Ca₃Cu₂Zn₃(010) [Cmcm] was studied in r2SCAN, where its work function equals 2.57 eV.
Within r2SCAN, ScPtP(210) [Pnma] is found to have a work function of 3.96 eV.
Pd₅SnTe₂(001) [I4/mmm] was studied in r2SCAN, where its work function equals 4.51 eV.
A (011̄1) slab of silver subfluoride (Ag₂F) was studied in r2SCAN+rVV10, where its work function equals 4.66 eV.
Within r2SCAN, Heusler Co₂MnSb(311) is found to have a work function of 4.17 eV.
Within PBEsol, Zr₃Si(110) [P4₂/n] is found to have a work function of 3.47 eV.
TmRuZn(101) [Pnma] was studied in r2SCAN, where its work function equals 3.43 eV.
MgNiAl₄(212) [Pmma] (ISPIN = 1) was studied in r2SCAN, where its work function equals 4.01 eV.
GdCu₄In(110) [F4̄3m] was studied in r2SCAN, where its work function equals 4.10 eV.
CaPd₅As₂(103) [Immm] was studied in r2SCAN, where its work function equals 4.49 eV.
Within r2SCAN, La₃AuO(001) [Pnma] is found to have a work function of 2.39 eV.
Within r2SCAN, Pd₂Ag(101) [I4/mmm] is found to have a work function of 4.75 eV.
The (10-10) surface of Tb6CoBi2 [P-62m] was studied in r2SCAN, where its work function equals 3.09 eV.
Within r2SCAN, YCuAs₂(102) [P4/nmm] is found to have a work function of 3.96 eV.
Within RPBE, CoNi₃Ge₄(012) [P2₁/m] (ISPIN = 1) is found to have a work function of 4.43 eV.
La₂TlIn(110) [P4/mmm] was studied in r2SCAN, where its work function equals 3.03 eV.